Calculated properties

Calculations on O3 adsorbed on bare Pt(111) (coverage 0.94 per nm², intact) with vdW-DF2 (remark: the same calculation in r2SCAN+rVV10 missed its lab check; at best metastable, as a reacted form is lower in r2SCAN+rVV10) yield an adsorption energy (negative if bound) of -1.82 eV.
With HSE06-D3//r²SCAN+rVV10, we obtain for hexafluoroacetylacetone (enol) adsorbed on fluorinated wurtzite ZnO(10-10), with 11.9 F per nm² (undissociated, 0.75 molecules/nm²) (remark: not checked against measurements; the surface is metastable, as it has a lower form; at best metastable, as a reacted form is lower in r2SCAN+rVV10; a bond of the surface opens) an adsorption energy (negative if bound) of -0.82 eV.
Calculations on 1,2,4-triazole adsorbed on Si(100)-(2×1), with one OH and one H on each dimer, and every OH on the same side of the row (undissociated, 0.85 molecules/nm²) with rev-vdW-DF2//r²SCAN+rVV10 (remark: not checked against measurements) yield an adsorption energy (negative if bound) of -0.84 eV.
With rev-vdW-DF2//r²SCAN+rVV10, we obtain for SiMe3(NMe2) adsorbed on bare monoclinic HfO2(001) (undissociated, 0.95 molecules/nm²) (remark: not checked against measurements; the surface is metastable, as it has a lower form; a bond of the surface opens) an adsorption energy (negative if bound) of -1.30 eV.
With optB88-vdW//rev-vdW-DF2, we obtain for SiH₂Cl₂ coadsorbed with a pre-existing N(CH₃)₂ adlayer (3.7 per nm²) on Si-terminated C54-TiSi₂(111) (A = 1.36 nm²) (remark: the same calculation in rev-vdW-DF2 missed its lab check on clean surfaces; an adsorbed state may be short-lived; it may split as it lands) an adsorption energy (negative if bound) of -0.47 eV.
With vdW-DF2, we obtain for Cu(111) with adsorbed C₂F₆ and no other surface species or termination layer (undissociated, 1.14 molecules/nm²) (remark: the same calculation in r2SCAN+rVV10 missed its lab check) an adsorption energy (negative if bound) of -0.20 eV.
With RPA+rSE@PBEsol//r²SCAN+rVV10, we obtain for RuCp2 adsorbed on amorphous SiO2 with 4.1 Si-CH3 per nm² (undissociated, 0.69 molecules/nm²) (remark: not checked against measurements; one small patch, and a learned potential made the glass) an adsorption energy (negative if bound) of -0.49 eV.
Calculations on SiMe3(NEt2) adsorbed on hydroxylated monoclinic ZrO2(-111), with 4.5 bridging OH per nm² (undissociated, 0.75 molecules/nm²) with r²SCAN+rVV10 (remark: not checked against measurements) yield an adsorption energy (negative if bound) of -0.92 eV.
Calculations on Cu(dmap)2 adsorbed on Al-terminated θ-CuAl2(001) precovered with 1.6 dmap per nm² (1.83 nm² cell, dmap: 1-dimethylamino-2-propoxide) with optB88-vdW//rev-vdW-DF2 (remark: the same calculation in rev-vdW-DF2 missed its lab check on clean surfaces; the layer rearranges into a higher form than its reference, and a lower one may exist) yield an adsorption energy (negative if bound) of -3.93 eV and a change in adsorption energy from the clean surface (positive if weaker) of 0.91 eV.
With vdW-DF2, we obtain for 3-hexyne adsorbed on TiN(111), with a full layer of O in the places of the next N, and H on one O in three (undissociated, 0.62 molecules/nm²) (remark: not checked against measurements; an idealized termination) an adsorption energy (negative if bound) of -0.75 eV.
Calculations on atomic H adsorbed on Si0.5Ge0.5(100), with OH on each dimer's Si and H on its Ge, on alternate sides of the row (adsorbate surface density 0.82 × 10¹⁸ m⁻²) with RPBE-D3//r²SCAN+rVV10 (remark: not checked against measurements; one random arrangement of the alloy; a bond of the surface opens) yield an adsorption energy (negative if bound) of -1.52 eV and an adsorption energy (against half a free H2 molecule) of 0.77 eV.
Calculations on PH₃ adsorbed on a freestanding MoS₂ monolayer with one S vacancy per 16 top-layer S sites (undissociated, 0.72 molecules/nm²) with RPBE-D3//r²SCAN+rVV10 (remark: not checked against measurements) yield an adsorption energy (negative if bound) of -0.27 eV.
With rev-vdW-DF2, we obtain for SiBr₂ adsorbate on Mo₅Si₃(110), Si-terminated (remark: this method missed its lab check) an adsorption energy (negative if bound) of -2.64 eV and a formation energy (against HBr(g), SiH4(g) and H2(g)) of -2.86 eV.
With optB88-vdW//rev-vdW-DF2, we obtain for Ir(Me-amd)(CO)2 adsorbed on Si-terminated IrSi(011) (axes b < a < c) (Me-amd: N,N'-dimethylacetamidinate) (remark: the same calculation in rev-vdW-DF2 missed its lab check) an adsorption energy (negative if bound) of -3.42 eV and a formation energy (against Ir(s), CH4(g), NH3(g), H2O(g) and H2(g)) of 5.32 eV.
With optB88-vdW//rev-vdW-DF2, we obtain for CH₃C(CH₂)NH₂ adsorbed at the Ni-terminated (100) face of δ-Ni₂Si, with axes b < a < c (remark: the same calculation in rev-vdW-DF2 missed its lab check) an adsorption energy (negative if bound) of -1.86 eV and a formation energy (against CH4(g), NH3(g) and H2(g)) of 1.36 eV.
Calculations on NH₃ on the unhydroxylated, clean rutile GeO₂(110) slab (undissociated, 0.93 molecules/nm²) with HSE06-D3//r²SCAN+rVV10 (remark: depends on the slab's thickness) yield an adsorption energy (negative if bound) of -1.92 eV.
Calculations on Co(acac)2 adsorbed on Si-terminated CoSi2(111) (acac: acetylacetonate) with RPBE//rev-vdW-DF2 (remark: the same calculation in rev-vdW-DF2 missed its lab check) yield an adsorption energy (negative if bound) of 0.68 eV and a formation energy (against Co(s), CH4(g), H2O(g) and H2(g)) of 13.73 eV.
Calculations on cyclo[CH(SiI3)CHCHCHCH] adsorbed on Ni/Si-terminated NiSi(111) with optB88-vdW//rev-vdW-DF2 (remark: the same calculation in rev-vdW-DF2 missed its lab check) yield an adsorption energy (negative if bound) of -2.13 eV and a formation energy (against HI(g), SiH4(g), CH4(g) and H2(g)) of 1.58 eV.
Calculations on hexafluorobutadiene adsorbed on β-Si3N4(0001) with 6.0 F and 6.0 NH per nm² (undissociated, 0.67 molecules/nm²) with RPBE-D3//r²SCAN+rVV10 (remark: not checked against measurements) yield an adsorption energy (negative if bound) of -0.35 eV.
Calculations on H₂S adsorbed on OH/H₂O-terminated GaN(0001), 3 OH and 1 H₂O per 4 top Ga atoms (undissociated, 0.95 molecules/nm²) with ωB97M-V//r²SCAN+rVV10 (remark: not checked against measurements; the slab has an unscreened polarization field; the surface is metastable, as it has a lower form) yield an adsorption energy (negative if bound) of -0.29 eV.
Calculations on the Rh(CH₂CHCH₂)₃ adsorbate on the Al/Rh-terminated RhAl(110) facet with rev-vdW-DF2 (remark: this method missed its lab check) yield an adsorption energy (negative if bound) of -0.80 eV and a formation energy (against Rh(s), CH4(g) and H2(g)) of 9.64 eV.
With optB88-vdW//rev-vdW-DF2, we obtain for AlHCl₂ on Ni(111) (remark: the same calculation in rev-vdW-DF2 missed its lab check; some starts fell apart, so it may be short-lived) an adsorption energy (negative if bound) of -1.73 eV and a formation energy (against Al(s), HCl(g) and H2(g)) of -3.64 eV.
With ωB97M-V//r²SCAN+rVV10, we obtain for SiH2(NEt2)2 adsorbed on hydroxylated bixbyite Y2O3(111), with 3.1 bridging OH per nm² (coverage 0.52 per nm², intact) (remark: not checked against measurements) an adsorption energy (negative if bound) of -2.15 eV.
Calculations on Mn(EtCp)2 adsorbed on hydroxylated α-Al2O3(0001), with 15.3 bridging OH per nm² (undissociated, 0.73 molecules/nm²) with HSE06-D3//r²SCAN+rVV10 (remark: not checked against measurements) yield an adsorption energy (negative if bound) of -1.12 eV.